DFT results

| crystal | space group | system | functional | remark | result |
|---|---|---|---|---|---|
| Rh | Fm-3m | cleavage through a sheet of interstitial H in the (111) plane, 8.0 H per nm² or 1 per 2 primitive cells of the plane, neutral cell, cut between atomic planes 2.19 Å apart | r2SCAN meta-GGA | not checked against measurements | rigid ΔW_sep per H atom (doped minus pure crystal) -0.69 eV; theoretical cohesive strength for rigid-block separation 29.0 GPa; change in peak cohesive stress (σ_max − σ_max,pure)/σ_max,pure -15.9 % |
| Mo | Im-3m | cleavage through a sheet of interstitial H in the (100) plane, 2.52 H per nm² or 1 per 4 primitive cells of the plane, neutral cell, cut between atomic planes 1.58 Å apart | RPBE on rescaled r2SCAN geometries | not checked against measurements; may be of another magnetic state | rigid ΔW_sep per H atom (doped minus pure crystal) -1.63 eV; maximum traction under rigid separation (estimated at the r2SCAN peak-traction opening) 34.7 GPa; relative shift of the maximum traction from the pure-crystal value, estimated at the opening of maximum traction in r2SCAN -6.6 % |
| tetragonal Mo1 Si2 | I4/mmm | cleavage through a sheet of interstitial H in the (001) plane, C11b structure, 2.44 H per nm² or 1 per 4 primitive cells of the plane, neutral cell, cut between atomic planes 1.33 Å apart, with Si outermost on both sides | r2SCAN meta-GGA | not checked against measurements | rigid ΔW_sep per H atom (doped minus pure crystal) -0.48 eV; theoretical cohesive strength for rigid-block separation 35.3 GPa; change in peak cohesive stress (σ_max − σ_max,pure)/σ_max,pure -0.1 % |